Calculated properties

formula; symmetry; case; method; remark; result
hydroxylated hexagonal La2O3(0001) surface with 10.0 OH/nm²; -; reaction O-H* + ZnEt2 → O-ZnEt* + C2H6 (first ligand exchange), periodic surface cell, 1.20 nm²; transition-state theory on HSE06-D3(BJ)//r2SCAN+rVV10; r2SCAN+rVV10 missed its lab check on barriers; "log10 of the rate constant of crossing the barrier in s⁻¹ (from the adsorbed state, 100 °C) 1.0; log10 of the rate constant of crossing the barrier in s⁻¹ (from the adsorbed state, 200 °C) 3.4; log10 of the rate constant of crossing the barrier in s⁻¹ (from the adsorbed state, 300 °C) 4.9; log10 of the rate constant of crossing the barrier in s⁻¹ (from the adsorbed state, 400 °C) 5.9"
amorphous oxide with a metal composition of In:Ga:Zn = 4:2:3; -; "In atom (neighbours O at 2.07, 2.12 and 2.20 Å; H at 1.91 Å; nearest metal Zn at 2.66 Å; 1.9 Å from the defect) with the most spin in its sphere at an O vacancy holding one H (charge 0; as H on metal; the missing O was bonded to 2 In and 1 Zn; nearest metals Zn at 1.9 Å, In at 1.9 Å, In at 2.9 Å, In at 2.9 Å and Ga at 3.2 Å)"; HSE06 on r2SCAN geometries; "a learned potential made the glass; this form is never the stable one in HSE06"; "net s spin on the atom (in its PAW sphere) 0.108 electrons; net p spin on the atom (in its PAW sphere) 0.089 electrons; net d spin on the atom (in its PAW sphere) 0.011 electrons"
gas-phase dissociative ionization e⁻ + BMe2Ph → BMe2⁺ + Ph + 2 e⁻; -; -; ωB97M-V//ωB97X-D3(BJ); not checked against measurements; thermochemical threshold energy at 0 K 10.91 eV
amorphous indium gallium oxide with an atomic In:Ga ratio of 3:1; -; "In atom (bonded to 5 O; to 6 O without the defect; 2.72 Å from the defect) at interstitial H (charge -1; as a hydroxyl; nearest metals Ga at 2.3 Å, In at 2.7 Å, In at 2.8 Å, In at 2.9 Å and In at 3.1 Å)"; r²SCAN; "such values missed their lab check, which had only other elements; a learned potential made the glass; metals trap two of the electrons, and in HSE06 such forms are almost never as stable as charge +1; includes a lasting rearrangement of the glass"; "quadrupole coupling C_Q of ¹¹⁵In 226 MHz; field-gradient asymmetry η 0.66"
amorphous-phase Zr2Al2O7; -; one Kr atom, closest guest–host pair Kr···O at 2.64 Å, in one cell's bottleneck centred 1.01 Å from the nearest atom of the glass without the guest; r2SCAN+rVV10; "not checked against measurements; a learned potential made the glass; bonds of the glass change; the gas only turns or shifts at the saddle; the barrier is only a lower bound for its path; a lower path may be missing"; "barrier to permeation (highest point of the easiest path through the glass, relative to the free gas) 6.51 eV; barrier to diffusion (highest point of the easiest path through the glass, relative to the lowest site) 4.70 eV; zero-point correction to the barrier to permeation 0.02 eV"
cyclo[CCHCHCHCH] adsorbed on Al/Ir-terminated IrAl(110) precovered with 4.9 AlCl per nm²; -; 1.02 nm² cell; rev-vdW-DF2; the layer rearranges into a higher form than its reference, and a lower one may exist; "net Bader charge on the adsorbate -0.73 e; work function change on adsorption -0.26 eV; highest harmonic wavenumber of the adsorbate 3134 cm-1"
V2N; P-31m; C trapped at a vacancy of V, C next to 6 V, host N displaced off the lattice sites; PBEsol on rescaled r2SCAN geometries; "not checked against measurements; the lowest interstitial has a host atom off its site, which may take a high barrier to reach; in the undisturbed crystal it would dissolve less, bind to vacancies more strongly and perhaps move faster; a site further from the vacancy may bind it more"; "binding energy of interstitial C to the vacancy (positive if they attract, without zero-point energy) 0.03 eV; binding energy of interstitial C to the vacancy (positive if they attract, with zero-point energy from r2SCAN) 0.03 eV"
diamond cubic Si; Fd-3m; Au on Si's site next to Ga on Si's site, in its lowest form at each charge; r²SCAN; -; "relaxation volume (charge +1, Fermi level at the valence band top) 6.2 Å³; relaxation volume (charge +1, Fermi level at the conduction band bottom) 3.3 Å³; slope of the formation energy with tensile biaxial strain in the (001) plane (charge +1, Fermi level at the valence band top, minimum over orientations) -56 meV/%; slope of the formation energy with tensile biaxial strain in the (001) plane (charge +1, Fermi level at the valence band top, maximum over orientations) -29 meV/%; slope of the formation energy with tensile strain under uniaxial stress along [110] (charge +1, Fermi level at the valence band top, minimum over orientations) -54 meV/%; slope of the formation energy with tensile strain under uniaxial stress along [110] (charge +1, Fermi level at the valence band top, maximum over orientations) 1 meV/%"
iPrOH adsorbed on hydroxylated wurtzite ZnO(0001), with 5.6 bridging OH per nm²; -; molecularly adsorbed at 0.92 per nm²; r2SCAN+rVV10; "not checked against measurements; the slab has an unscreened polarization field; at best metastable, as a reacted form is lower in r2SCAN+rVV10; a bond of the surface opens"; adsorption energy (negative if bound) -1.32 eV
grain boundary diffusion of Ca along the Σ5 (310)[001] symmetric tilt grain boundary in fcc Rh; -; -; r²SCAN; this method missed its lab check; "migration barrier of the pair of substitutional Ca and a vacancy on Rh sites (along [001]) 2.42 eV; migration barrier of the pair of substitutional Ca and a vacancy on Rh sites (along [1-30]) 2.65 eV; migration barrier of the Ca interstitial or interstitialcy (along [001]) 2.04 eV; migration barrier of the Ca interstitial or interstitialcy (along [1-30]) 2.31 eV"
Sn adatom at a close-packed Ag(100) step; -; -; PBEsol; the same calculation in r2SCAN+rVV10 missed its lab check on metal adatoms; adsorption energy at the step's foot, from the free atom (negative if bound) -3.995 eV
the second transition state in the aqueous cleavage of the Si-H bond of Si(SiH3)3-H (a cluster model of silicon) by HF2⁻; -; "no further explicit waters, etchant at 1 mol/L, associative path; at this point: Si-H breaks and H transfer"; ωB97M-V/SMD//B3LYP-D4; -; "Si-H Wiberg bond order (bond to the leaving group) 0.15; intrinsic atomic orbital charge on the central Si 0.49 e; intrinsic atomic orbital charge on the leaving H -0.25 e"
rutile SnO2; #136; Al substitutional on Sn (Al_Sn), net spin moment: 2 μB for charge +1, 1 μB for charge 0; HISS; -; "mass-weighted displacement ΔQ between the charge states (+1/0) 3.32 amu^½ Å; largest displacement of an atom between the charge states (+1/0) 0.20 Å"
Ru2Al3; #139; suspended (110)-oriented film, 1.09 nm in thickness,, 5-monolayer film, J ∥ [1-1-1], 300 K; PBEsol + non-self-consistent spin-orbit coupling on rescaled r2SCAN geometries; not checked against measurements; "ballistic conductance per width (Fermi level shifted by -0.2 eV) 4.36 G₀/nm; ballistic conductance per width (Fermi level shifted by -0.1 eV) 4.53 G₀/nm; ballistic conductance per width (Fermi level shifted by +0.1 eV) 4.95 G₀/nm; ballistic conductance per width (Fermi level shifted by +0.2 eV) 5.20 G₀/nm"
Si0.5Ge0.5(100)-(2×1) slab whose dimer atoms each carry one H; -; "surface Si atom (bonded to H, Si and Ge, and to N of the adsorbate; level with the adsorbate-free surface's top heavy atom) beside reacted Al(NMe2)3 (inserted into a surface Ge-Si bond), adsorbed at an areal density of 0.82/nm²"; PBEsol ΔSCF on r2SCAN+rVV10 geometries; "its lab check passed, but had no case like this; one random arrangement of the alloy; other products may be lower"; "core-level Si 2p3/2 binding energy (from the vacuum level of the adsorbate-free surface, calibrated to one measured line) 104.98 eV; core-level Si 2p3/2 binding-energy shift (relative to the substrate's own line) 0.90 eV"
Sb2Te3; -; PKA on the Te sublattice, tetradymite structure, PKA bonded to 6 Sb, 140-atom supercell at 0 K, r2SCAN+rVV10 lattice constants, recoil direction [0.61 -1 0.39 -0.08], 37° off the nearest bond direction, impact parameter 1.6 Å to the Te atom 4.0 Å ahead; r2SCAN molecular dynamics; "not checked against measurements; from the kinematics of one head-on collision with a free atom"; "minimum H ion energy to give the threshold recoil (for any lasting damage) 633 eV; minimum He ion energy to give the threshold recoil (for any lasting damage) 167 eV; minimum B ion energy to give the threshold recoil (for any lasting damage) 68.4 eV; minimum F ion energy to give the threshold recoil (for any lasting damage) 43.7 eV; minimum Ar ion energy to give the threshold recoil (for any lasting damage) 27.1 eV; minimum As ion energy to give the threshold recoil (for any lasting damage) 21.1 eV"